{"compound": "MgZrTe₂ (magnesium zirconium telluride)", "space_group": "P6₃/mmc, no. 194", "system": "pressure: 0.5 GPa", "method": "LDA", "remark": "doubtful: the gap is so narrow that the bands may be inverted", "conduction-band effective mass [m_e]": 0.57}
{"compound": "CdSiP2", "space_group": "I-42d", "system": "+1.5% biaxial strain in the (001) plane, other dimensions held", "method": "PBEsol", "conduction-band effective mass [m_e]": 0.35}
{"compound": "Pb4CdS5", "space_group": "I4", "method": "WC", "conduction-band effective mass [m_e]": 0.21}
{"compound": "HgZn₃S₄ (mercury zinc sulfide)", "space_group": "P3m1, no. 156", "system": "ε_biax = +1% in the (0001) plane", "method": "GLLB-SC", "conduction-band effective mass [m_e]": 0.17}
{"compound": "Sr5N2Se2", "space_group": "C2/m", "method": "HSE06", "conduction-band effective mass [m_e]": 0.27}
{"compound": "Rb2LiInH6", "space_group": "Fm-3m", "method": "PBEsol", "conduction-band effective mass [m_e]": 0.40}
{"compound": "AsS2", "space_group": "C2/m", "system": "+2% uniaxial strain along [010]", "method": "GLLB-SC", "conduction-band effective mass [m_e]": 0.60}
{"compound": "HfZnCuLiS₄", "space_group": "P222, no. 16", "system": "uniaxial [010] strain of +2%, laterally clamped", "method": "PBEsol", "conduction-band effective mass [m_e]": 0.50}
{"compound": "PbGe₂SeTe₂", "space_group": "Immm, no. 71", "method": "PBEsol", "remark": "doubtful: the gap is so narrow that the bands may be inverted", "conduction-band effective mass [m_e]": 0.10}
{"compound": "BaCu2TiS4", "space_group": "I222", "system": "at 1.5 GPa", "method": "N12", "conduction-band effective mass [m_e]": 0.78}
{"compound": "Sr₂AsCl", "space_group": "R3̄m, no. 166", "method": "LDA", "conduction-band effective mass [m_e]": 0.24}
{"compound": "alpha-SnSe", "space_group": "Pnma", "system": "+1.12% shear strain between [010] and [001]", "method": "GLLB-SC", "conduction-band effective mass [m_e]": 0.22}
{"compound": "Sr₂Sc₂O₅ (strontium scandium oxide)", "space_group": "P4/mmm, no. 123", "system": "-1% uniaxial strain parallel to [100]", "method": "PBEsol", "conduction-band effective mass [m_e]": 0.74}
{"compound": "Cd₄Mg₂Se₂S₃Te", "space_group": "Cm, no. 8", "system": "[100], [010] shear strain component = +5.4%", "method": "PBEsol", "conduction-band effective mass [m_e]": 0.12}
{"compound": "C₆H₂Al₂Cl₂O₄", "space_group": "P1̄, no. 2", "method": "r²SCAN", "conduction-band effective mass [m_e]": 1.95}
{"compound": "CSe₂", "space_group": "P4₂/mnm, no. 136", "method": "optB88-vdW", "remark": "doubtful", "conduction-band effective mass [m_e]": 1.17}
{"compound": "In₄SnTe₄ (indium tin telluride)", "space_group": "Pa3̄, no. 205", "method": "HSE06", "conduction-band effective mass [m_e]": 0.11}
{"compound": "Ca₂MgO₃ (calcium magnesium oxide)", "space_group": "P3̄m1, no. 164", "method": "PBEsol", "conduction-band effective mass [m_e]": 0.66}
{"compound": "KNaNb2O6", "space_group": "Pmm2", "method": "PBEsol", "conduction-band effective mass [m_e]": 0.46}
{"compound": "Mn₃HgSe₃Te", "space_group": "P3m1, no. 156", "method": "TASK", "remark": "not the ground state", "conduction-band effective mass [m_e]": 0.12}
{"compound": "AgZrPO5", "space_group": "C2/c", "method": "PBEsol", "conduction-band effective mass [m_e]": 0.55}
{"compound": "Ba2ZnO3", "space_group": "Immm", "system": "+2% uniaxial strain along [100], other dimensions held", "method": "PBEsol+D3(BJ)", "conduction-band effective mass [m_e]": 0.56}
{"compound": "LiLuPdGe (lithium lutetium palladium germanide)", "space_group": "F4̄3m, no. 216", "method": "r²SCAN", "conduction-band effective mass [m_e]": 0.31}
{"compound": "GaAlS₂ (gallium aluminum sulfide)", "space_group": "P6̄m2, no. 187", "method": "r2SCAN+D3(BJ)", "conduction-band effective mass [m_e]": 0.68}